Computed values

When Ni₂CuAl₅(112̄0) surface (R3m) (film thickness 5.6 Å) is calculated with hybrid DFT (HSE06) (remark: doubtful), the DOS near EF (about ±0.2 eV) is 0.333 states/eV per atom.